Simulation summary

PBEsol predicts that V_O (q = 0) (site 1 of 4) in ScInSi₂O₇ (space group C2) (supercell size: 33 atoms) has a theoretical width of the largest electronic gap close to EF of 3.020 eV and a theoretical energy gap between occupied and unoccupied states of 3.020 eV. HSE06@PBE gives Sb_Si in NaGaSi₂O₆ (space group C2/c) (12.5% Sb-doped) a theoretical width of the largest electronic gap close to EF of 2.821 eV, a theoretical energy gap between occupied and unoccupied states of 1.157 eV, a total magnetization of the cell of 0.996 μ_B and a highest spin moment of any atom of 0.201 μ_B. r2SCAN gives P_Se in Cd₄SeTe₃ (space group R3m) (1/4 substitution) a theoretical width of the largest electronic gap close to EF of 0.980 eV and a theoretical energy gap between occupied and unoccupied states of 0.000 eV. PBE+D3 predicts that a neutral O vacancy (next to 1 Cd, 1 Mg and 2 Zn) in Mg2CdZnO4 (space group Pm) (32-atom cell) has a theoretical width of the largest electronic gap close to EF of 1.618 eV and a theoretical energy gap between occupied and unoccupied states of 1.618 eV. WC gives a neutral In-on-Sc antisite in ScInN2 (space group R-3m) (28-atom cell) a theoretical width of the largest electronic gap close to EF of 1.863 eV and a theoretical energy gap between occupied and unoccupied states of 1.863 eV. rev-vdW-DF2 predicts that a neutral H vacancy (site 2 of 2) in Mg3H4O5 (space group P-3m1) (48-atom cell) (remark: doubtful: the moment doesn't fit the electron count, so bands are partly filled on this k-mesh) has a theoretical width of the largest electronic gap close to EF of 3.955 eV and a theoretical energy gap between occupied and unoccupied states of 0.000 eV. PBE gives Al_Ga (q = 0) (site 3 of 3) in Ga₃AlN₄ (space group P3m1) (supercell size: 32 atoms) a theoretical width of the largest electronic gap close to EF of 2.667 eV and a theoretical energy gap between occupied and unoccupied states of 2.667 eV. When Al0.25Ga0.75N (alloy) is measured, the optical gap is 4.2 eV (film, nanostructure, 10 K, approximate absorption edge, waveguide layer in GaN quantum dot heterostructure, photoluminescence excitation). WC gives Liᵢ (q = 0) in yttrium niobate (space group P2/c) (supercell size: 24 atoms) a theoretical width of the largest electronic gap close to EF of 3.575 eV and a theoretical energy gap between occupied and unoccupied states of 0.000 eV. In the lab, undoped YNbO4 (C2/c) shows an optical gap of 4.3 eV (luminescence excitation spectrum). HSE06 predicts that V_Hf (q = 0) (site 2 of 2) in Hf₃ZrO₈ (space group Pmm2) (supercell size: 24 atoms) has a theoretical width of the largest electronic gap close to EF of 3.513 eV, a theoretical energy gap between occupied and unoccupied states of 0.824 eV, a total magnetization of the cell of 4 μ_B and a highest spin moment of any atom of 0.745 μ_B. LDA gives Crᵢ (q = 0) in Rb₃Cr₂Cl₉ (space group P6₃/mmc) (supercell size: 28 atoms) a theoretical width of the largest electronic gap close to EF of 0.227 eV and a theoretical energy gap between occupied and unoccupied states of 0.000 eV. r2SCAN gives alpha-quartz silica a theoretical width of the largest electronic gap close to EF of 6.310 eV and a theoretical energy gap between occupied and unoccupied states of 6.310 eV. In the lab, it shows a band gap of 9.0 eV (quartz, approximate). revPBE gives Ga2Al2As3Sb (space group Pmm2) a theoretical width of the largest electronic gap close to EF of 0.522 eV and a theoretical energy gap between occupied and unoccupied states of 0.522 eV.